Calculated properties

- inward H diffusion at Ru(101̄1), at 15.1 H nm⁻² (10 in the cell), for the most weakly bound adatom with the others left on the surface: lowest-energy surface site → lowest-energy site down to 2.15 Å, tunneling ignored: r²SCAN+rVV10 + harmonic transition-state theory on rescaled rev-vdW-DF2 geometries and vibrations (remark: not checked against measurements; the saddle leads to a state with another adatom moved) log10 k (k in s⁻¹) at 200 °C -2.1, log10 k (k in s⁻¹) at 300 °C 0.6, log10 k (k in s⁻¹) at 400 °C 2.4
- amorphous indium zinc oxide with an atomic In:Zn ratio of 2:1, H atom (of a hydroxyl; nearest O at 0.991 and 1.71 Å; its O has In at 2.18 Å (which has 5 O), In at 2.22 Å (4 O), In at 2.59 Å (6 O)) at an O vacancy holding two H (charge +2; as one H on metal and a hydroxyl; the missing O was bonded to 4 In; nearest metals In at 1.9 Å, In at 2.4 Å, In at 2.5 Å, In at 2.9 Å and Zn at 3.5 Å): LAK on r²SCAN geometries (remark: such values missed their lab check, which had only other elements; a learned potential made the glass) ²H quadrupolar coupling constant (C_Q) 0.214 MHz, quadrupole asymmetry parameter η 0.10
- rutile SnO2 (P42/mnm), Ni on Sn's site, charge +1, spin 1/2, about C2v symmetry, nucleus: Sn with 6 O at 2.06 to 2.09 Å, 4.89 Å from the atom with the most spin, mean of 4 alike: DD-PBE0 on HSE06 geometries (remark: the isotropic part lacks core polarization) isotropic ¹¹⁹Sn hyperfine coupling constant A_iso 9.03 MHz, anisotropic ¹¹⁹Sn hyperfine coupling constant b (A∥ = a + 2b) -0.55 MHz
- SiH3N(CH3)2 adsorbed on Si-terminated tetragonal MoSi2(112) precovered with 3.6 (Cp) per nm², slab cell with a surface area of 1.65 nm²: RPBE//rev-vdW-DF2 (remark: the same calculation in rev-vdW-DF2 missed its lab check on clean surfaces; the search may have missed a lower arrangement of the layer) adsorption energy ΔE_ads (exothermic negative) 0.36 eV
- monoclinic HfO₂(1̄11) hydroxylated to 2.3 bridged and 2.3 terminal OH groups/nm², surface O atom (bonded to 2 Hf, and to Al of the adsorbate; 0.7 Å below the adsorbate-free surface's top heavy atom) beside the adsorbed product of the step O-AlMeCl* + H2O → O-AlCl(OH)* + CH4 (earlier: AlMe2Cl monomer binds at O-H and loses Me as CH4), at a coverage of 0.76/nm²: r²SCAN+rVV10 (remark: the product may have lower forms) shortest O-Hf bond distance 2.03 angstrom, largest bonded O–Hf distance 2.19 angstrom, O(surface)-Al(adsorbate) bond distance 1.73 angstrom
- Mg_5 cluster on the bare TiSi₂(001) surface of the C54 phase, unreacted with the surface: RPBE (remark: the same calculation in r2SCAN+rVV10 missed its lab check; rests on an intact structure that is metastable against reacting with the surface; the thin slab distorts; the surface is metastable, as it has a lower form) energy of the heaped or upright form relative to the flat-lying form 0.24 eV
- HF/IrSi(011) (b < a < c setting, Si-terminated) with 5.1 F/nm² preadsorbed, slab cell with a surface area of 1.57 nm²: rev-vdW-DF2 (remark: this method missed its lab check on clean surfaces) adsorption energy ΔE_ads (exothermic negative) -0.32 eV, adsorption energy difference from the bare surface (positive if weaker) 0.01 eV
- α-quartz silicon(IV) oxide (P3₂21), gallium–germanium defect pair (Ga_Si–Ge_Si), charge 0, spin 1/2, about C1 symmetry, nucleus: Ga with 4 O at 1.75 to 2.01 Å, part of the defect, 2.01 Å from the atom with the most spin: PBEsol on HSE06 geometries (remark: HSE06, which gave the structure, may spread the hole too far) e²qQ/h for ⁶⁹Ga 56.7 MHz, spin density integrated over the atom's Voronoi cell -0.008 electrons
- amorphous indium gallium oxide with an atomic In:Ga ratio of 3:1, In atom (bonded to 6 O at 2.07 to 2.53 Å), non-defective cell, melt-quench realization 6: r²SCAN (remark: such values missed their lab check, which had only other elements; a learned potential made the glass; the sign means little, as η is near 1) ¹¹⁵In quadrupole coupling C_Q (eQV_zz/h) -175 MHz, quadrupole asymmetry parameter η 0.97
- β-Si3N4(0001) with 6.0 F and 6.0 NH per nm², reaction Si* + F* + CH3COOH(g) → Si(CH3COO)* + HF(g) at a top Si atom (originally bonded to 3 N and 1 F), 1.50 nm² cell: RPBE//r²SCAN+rVV10 (remark: not checked against measurements) ligand uptake energy (negative = exothermic) 0.85 eV
- amorphous oxide with a metal composition of In:Ga:Zn = 3:1:2, O atom (bonded to 1 Ga and 2 Zn; 3.64 Å from the defect) at interstitial H (charge -1; as a hydroxyl; nearest metals Ga at 2.6 Å, In at 2.7 Å, In at 2.7 Å, Zn at 2.8 Å and Zn at 2.8 Å): LAK on r²SCAN geometries (remark: such values missed their lab check; a learned potential made the glass; metals trap two of the electrons, and in HSE06 such forms are almost never as stable as charge +1; includes a lasting rearrangement of the glass) nuclear quadrupole coupling constant C_Q of ¹⁷O 4.45 MHz
- amorphous indium gallium oxide with an atomic In:Ga ratio of 1:1, O atom (neighbours Ga at 2.01 Å (which has 5 O), Ga at 2.02 Å (5 O), In at 2.22 Å (6 O), In at 2.25 Å (4 O); 4.38 Å from the defect) at an O vacancy holding one H (charge 0; as H on metal; the missing O was bonded to 1 In and 2 Ga; nearest metals In at 2.1 Å, Ga at 2.1 Å, Ga at 2.2 Å, Ga at 3.1 Å and In at 3.4 Å): LAK on r²SCAN geometries (remark: not checked against measurements; a learned potential made the glass; this form is never the stable one in HSE06) A_iso(¹⁷O) -44.5 MHz, ¹⁷O hyperfine principal value (smallest in magnitude) -34.3 MHz, ¹⁷O hyperfine principal value (intermediate in magnitude) -34.6 MHz, principal value of A(¹⁷O) with the largest magnitude -64.7 MHz
- cubic Y2O3 (Ia-3), Hf on Y's site next to a vacancy of O, charge 0, spin 1/2, on the Y site with 6 O at a mean 2.28 Å, about C1 symmetry, nucleus: Y with 5 O at 2.24 to 2.35 Å, with the most spin: PBEsol on HSE06 geometries (remark: hardly checked against measurements for such a metal; the orbital term is left out, and may be large; the isotropic part lacks core polarization) isotropic HFCC of ⁸⁹Y -23.0 MHz, anisotropic ⁸⁹Y hyperfine parameter b (A∥ = a + 2b) -3.91 MHz
- tetragonal PbTiO3 (P4mm), interstitial Mo, with the pure elements as reservoirs: HSE (remark: a lower state may be missing; an unsure finite-size correction; a hybrid suits this metal reservoir poorly; not checked against measurements) E_f(q = +6, E_F = E_VBM) -5.74 eV
- W (wolfram) (Im3̄m), N adatom on the (110) surface, (5 4 1̄) vicinal without reconstruction, 11.6 Å wide terraces separated by steps running along [11̄1], N–N spacing 8.2 Å parallel to the steps: r²SCAN+rVV10 on rescaled PBEsol geometries (remark: this method missed its lab check) step-edge binding energy E_b (most favourable terrace site to most favourable step site, positive for attraction to the step) -0.09 eV, change in step energy per unit length on moving N from the terrace to the step 11 meV/Å, log10 of the step-to-terrace site occupancy ratio (most stable site of each, dilute Boltzmann estimate at 25 °C) -1.5, log10 of the step-to-terrace site occupancy ratio (most stable site of each, dilute Boltzmann estimate at 200 °C) -1.0, log10 of the step-to-terrace site occupancy ratio (most stable site of each, dilute Boltzmann estimate at 400 °C) -0.7
- amorphous In-Ga-Zn oxide (In:Ga:Zn = 1:2:1), O atom (bonded to 1 In, 1 Ga and 2 Zn; 3.30 Å from the defect) at an O vacancy (charge 0; the missing O was bonded to 1 In, 1 Ga and 1 Zn; nearest metals Ga at 1.7 Å, Zn at 1.7 Å, In at 2.9 Å, Ga at 3.1 Å and Ga at 3.2 Å): LAK on r²SCAN geometries (remark: such values missed their lab check; a learned potential made the glass; includes a lasting rearrangement of the glass) nuclear quadrupole coupling constant C_Q of ¹⁷O 2.36 MHz
- SiH₂Cl₂(ads) → SiHCl₂(ads) + H(ads) on Si-terminated RhSi(011), MnP structure with axes b < a < c, at an Cl precoverage of 8.8 nm⁻², slab cell with a surface area of 1.58 nm²: harmonic transition-state theory on RPBE//rev-vdW-DF2 common logarithm of the reaction probability per surface collision from the gas phase at 300 °C, layer blocking not included -24.0
- an intermediate of the gas-phase ligand exchange TiHCpCl2 + BH3 → TiH2CpCl + BH2Cl, singlet, with both the old and the new bonds: ωB97X-D3(BJ) titanium–chlorine distance for the bond that the reaction cleaves 2.48 angstrom, Ti–Cl Mayer BO (bond cleaved in the reaction) 0.49, boron–hydrogen distance for the bond that the reaction cleaves 1.25 angstrom, B–H Mayer BO (bond cleaved in the reaction) 0.70, titanium–hydrogen distance for the bond that the reaction forms 1.95 angstrom, bond order (Mayer) of the Ti–H bond formed on going from reactants to products 0.26
- amorphous gallium zinc oxide with an atomic Ga:Zn ratio of 1:5, Zn atom (neighbours O at 1.93, 1.95 and 1.97 Å; H at 1.69 Å; nearest metal Zn at 2.63 Å; 1.69 Å from the defect) at interstitial H (charge -1; as H on metal; nearest metals Zn at 1.7 Å, Zn at 2.0 Å, Zn at 2.4 Å, Zn at 2.5 Å and Zn at 2.9 Å): LAK on r²SCAN geometries (remark: such values missed their lab check; a learned potential made the glass; usually not the lowest form at this charge) QCC C_Q for Zn-67 -5.8 MHz, quadrupole asymmetry parameter η 0.81
- the reaction SiH2Cl2* → SiH2Cl* + Cl* on Si-terminated NbSi2(10-12) precovered with 13.7 Si per nm², 1.53 nm² cell: RPBE//rev-vdW-DF2 (remark: the layer has a lower arrangement that the search missed; it binds differently on the clean surface) change in apparent activation energy relative to the clean surface, both measured from the gas phase 0.86 eV
- a bilayer of PtSSe (Se-Pt-S from the bottom) on ZrS2 in AbC BcA stacking, sites lettered from the bottom, anions in capitals, strained to a common lattice: rev-vdW-DF2 (remark: not checked against measurements) VBM relative to the vacuum level above -6.560 eV, CBM energy referenced to the top-surface vacuum level -6.127 eV
- O₃ on the bare rhenium (0001) surface, coverage 0.95 per nm², reacted: split into 3 × O (on Re), 2 O-O bonds opened: vdW-DF2 (remark: the same calculation in r2SCAN+rVV10 missed its lab check; other products may be lower) reactive chemisorption energy, gas-phase reference (negative = exothermic) -11.70 eV
- N(CH₃)₂(a) → CH₃NCH₂(a) + H(a) on Ti₅Si₃(0001)-Si/Ti: RPBE//rev-vdW-DF2 (remark: the program warned about an electronic state; the saddle has no imaginary mode on a rigid slab; the saddle is mainly another motion than the bond's breaking) activation energy from the adsorbed reactant 0.86 eV
- In-for-Zr substitution in amorphous Zr₄₁Si₁₁N₄₈, sample mean, one value per site: RPBE on r²SCAN geometries (remark: not checked against measurements; a learned potential made the glass) substitutional energy with respect to bulk indium and bulk zirconium 4.06 eV
- amorphous indium gallium oxide with an atomic In:Ga ratio of 1:5, Ga atom (bonded to 4 O; 3.85 Å from the defect) at interstitial H (charge -1; as a hydroxyl; nearest metals Ga at 2.2 Å, Ga at 2.3 Å, Ga at 2.3 Å, Ga at 2.6 Å and Ga at 2.7 Å): HSE06 on r²SCAN geometries (remark: such values missed their lab check; a learned potential made the glass; metals trap two of the electrons, and in HSE06 such forms are almost never as stable as charge +1; includes a lasting rearrangement of the glass) C_Q(⁷¹Ga) -17.0 MHz
- BN (F-43m), Cu on B's site, charge +1, spin 3/2, about Td symmetry, nucleus: B with 4 N at 1.54 to 1.57 Å, 2.61 Å from the atom with the most spin, mean of 12 alike: HSE (remark: in a test radical the isotropic part was over 25% off the all-electron value) a_iso(¹¹B) -4.00 MHz, b(¹¹B) (A∥ = a + 2b) 0.93 MHz
- GaAs (gallium monoarsenide), nitrogen–vacancy defect pair (N_As–Va_As), charge +1, C1 symmetry, local vibrational mode: the 3rd highest of 3: HSE06 at r²SCAN's lattice (remark: the cell may be too small) ω_harm (64-site cell, 1 k-point) 406 cm^-1
- HfZrO₄ (hafnium zirconate) (Pc), platinum-for-hafnium substitution (Pt_Hf), polar orthorhombic phase, Hf and Zr in alternate (001) planes, charge -3, spin 1/2, about C1 symmetry, nucleus: Pt with 3 O at 2.00 to 2.26 Å, 1 Zr at 2.77 Å and 1 Hf at 2.94 Å, part of the defect and with the most spin: DD-PBE0 on HSE06 geometries (remark: transition-metal guests' couplings missed their lab check; this charge is never the stable one; the orbital term is left out, and may be large) axial component (A_∥ − A_iso)/2 of the ¹⁹⁵Pt hyperfine tensor -214 MHz
- H_i near the Al₂O₃/4H-SiC(0001) interface, Al₂O₃/4H-SiC(0001̄) C-face interface 2, 2.4 Å into the amorphous Al₂O₃, neighbours 1 O at q = +1 and 2 Al at q = -1: HSE (remark: one site in one model; its depth differs with its charge; this method missed its lab check; includes rebonding) ΔQ (+1/-1) 16.5 amu^½ Å
- amorphous oxide with a metal composition of In:Ga:Zn = 2:1:3, Zn atom (bonded to 4 O; 3.69 Å from the defect) at interstitial H (charge -1; as H on metal; nearest metals In at 1.9 Å, In at 2.5 Å, In at 2.5 Å, Zn at 2.5 Å and Ga at 2.7 Å): r²SCAN (remark: not checked against measurements; a learned potential made the glass; usually not the lowest form at this charge; without the cell's charged background, about 0.2 eV higher per unit of positive charge; with the core hole its sign may differ) initial-state Zn 1s core-level shift (CLS) from the mean Zn binding energy in the defect-free film -0.46 eV, initial-state zinc 1s core-electron binding energy minus that of the same atom without the defect -0.03 eV
- amorphous In-Zn oxide (In:Zn = 5:1), In atom (bonded to 5 O; to 6 O without the defect; 2.49 Å from the defect) at an O vacancy (charge 0; the missing O was bonded to 3 In and 1 Zn; nearest metals In at 2.0 Å, In at 2.2 Å, In at 2.5 Å, Zn at 3.3 Å and In at 3.5 Å): r²SCAN (remark: not checked against measurements; a learned potential made the glass; it may ionize in a larger cell; with the core hole its sign may differ) initial-state In 1s core-level shift (CLS) from the mean In binding energy in the defect-free film 0.37 eV, initial-state indium 1s core-electron binding energy minus that of the same atom without the defect 0.22 eV
- gas-phase dissociative electron attachment e⁻ + B(NH2)(NHtBu)2 → B(NH2)(NHtBu) + NHtBu⁻: r²SCAN-D4//ωB97X-D3(BJ) (remark: not checked against measurements) thermochemical onset at 0 K 3.91 eV